Simulation summary

Task: estimate the optPBE-vdW result for MgZn3STe3 in Amm2, no. 38.
Answer: cell volume per atom 28.6 A^3/atom

Q: What does mTASK give for InAl2NP2 in I-4m2?
A: The hole eff. mass (directional harmonic avg.) is 0.325 m_e.